DFT results

When HfSiO4 (Cmmm) is calculated with DFT-PBEsol, the electron band mass is 0.52 m_e.